DFT results

formula & symmetry & case & method & remark & electron affinity χ [eV] \\
\hline
ZrSnS3Se & Pmn21 & sheet, 2 layers & LDA & doubtful & 6.39 \\
Sr3As2 & Immm & (010) surface, 6.0 Å film & HSE06 & - & 2.29 \\
Cd₂Mg₂S₃Se(010) surface & Cm & 4.1 Å film & sX-LDA & - & 3.60 \\
NaAlP2Se6 & - & As substituting for P in a sheet, 25% As & PBEsol & - & 4.17 \\
CaRbBrI₂(010) surface & P2₁/m & 6.9 Å film & r2SCAN & - & 2.22 \\
CuCdAlS3 & Cm & (010) surface, 7.6 Å film & PBEsol & - & 3.92 \\
BaCrO4 & I41/amd & (110) surface, 5.6 Å film & r2SCAN & - & 4.05 \\
francium zinc iodide FrZnI₃ & Cmc2₁ & (010) face, 14.7 Å film & mBEEF & - & 2.61 \\
sodium indium gallium selenide Na₂InGaSe₄ & I-4 & (100) face, 10.1 Å film & r2SCAN & - & 3.75 \\
CsMgTlTe2 & C2/m & (010) surface, 4.7 Å film & r2SCAN & - & 1.55 \\
delafossite AgScO₂(11-20) surface & - & 4.8 Å film & r2SCAN+D3(BJ) & - & 2.26 \\
rubidium gold chloride Rb₂AuCl & R-3m & (10-10) face, 6.8 Å film & r2SCAN+D3(BJ) & - & 2.91 \\